ScTaN₂O (Fmm2, #42) / MACE-MPA-0 (machine-learned potential) (remark: without LO-TO splitting) / highest optical phonon frequency at Γ: 893 cm^-1
NbRu₂ (Immm, #71) / AM05 / density of electronic states g(E) within roughly 0.2 eV on either side of the Fermi level: 1.319 states/eV per atom / Fermi velocity averaged over the Fermi surface: 3.515 10⁵ m/s
CsTlIn₂I₄ (P2/m, #10), +1% strain applied along the [010] axis / DFT-r2SCAN (remark: without LO-TO splitting) / highest optical phonon frequency at Γ: 77 cm^-1
ZrRhNiZn (F4̄3m, #216) / r2SCAN-L / volume: 15.0 Å³ per atom
W₂O₂I₇Br (P1, #1) / r2SCAN+rVV10 / formation enthalpy: -0.95 eV per atom
LiYS₂ (I4₁/amd, #141) / DFT-PBEsol (remark: without LO-TO splitting) / highest optical phonon frequency at Γ: 293 cm^-1
CaGa₂Sb₂O₇ (R32, #155) / DFT (LDA) (remark: without LO-TO splitting) / highest optical phonon frequency at Γ: 842 cm^-1
TaCr₂C₂N (Amm2, #38) / r2SCAN+rVV10 / density of electronic states g(E) within roughly 0.4 eV on either side of the Fermi level: 0.324 states/eV per atom
Mg₂Zn₃S₃Se₂ (R3m, #160) / DFT (LDA) / theoretical E_g: 1.56 eV
Gd₃As₂Bi (P3̄m1, #164) / DFT-r2SCAN / formation enthalpy: -1.50 eV per atom
Ga₂Al₂As₂PSb (P2, #3) / DFT (LDA) (remark: without LO-TO splitting) / highest optical phonon frequency at Γ: 396 cm^-1
MgZn₂Hg₂Te₅ (Imm2, #44) / MACE-MPA-0 (machine-learned potential) / lowest zone-center optical phonon frequency (negative if imaginary): 22.54 cm^-1